We ran r²SCAN on the Mn-Ga-Al compound MnGa₂Al₆ (P6̄2m) (P6̄2m-ordered, unlike-pair fraction 67%) (remark: not the ground state; doubtful) and found that its formation energy from the elements is 0.1 eV/atom.
We ran r²SCAN on nickel magnesium arsenide (Ni₅MgAs) (P4/mmm) and found that its formation energy from the elements is -0.2 eV/atom.
When bismuth ruthenium titanium oxide (Bi₂RuTiO₆) (R3̄m) is calculated with MACE-MPA-0+D3(BJ) (machine-learned potential), the formation energy from the elements is -1.7 eV/atom.
We ran PBEsol on an atomically thin sheet of tin indium scandium telluride (SnInScTe₄) and found that its formation energy from the elements is -0.5 eV/atom.
We ran LDA on Ga₄Se₃S (Cm) (Cm-ordered, unlike-pair fraction 50%) (remark: doubtful: it includes the strain energy of another functional's geometry) and found that its formation energy from the elements is -0.6 eV/atom.
We ran r²SCAN on Si₃Se₄ (C2/m) and found that its formation energy from the elements is 0.0 eV/atom.
We ran PET-OMAD-S (machine-learned potential) on the Li-Al compound Li₅Al₂ (C2/c) and found that its formation energy from the elements is -0.1 eV/atom.
When the Ca-Sc-Ir-Pt compound CaScIrPt (Amm2) is calculated with r²SCAN (remark: doubtful: it relaxed to a cell whose proportions differ from the given one's by over 8%), the formation energy from the elements is -0.8 eV/atom.